Computed values

## ordered CdS0.8Te0.2 (space group R3m), +0.75% [0001] uniaxial strain
PBEsol results
mean transverse strain: -0.232 %

## ordered Sn0.2Ge0.8S0.6Te0.4 (space group R3m), -1.5% [1-100] uniaxial strain
rev-vdW-DF2 results
mean transverse strain: 0.563 %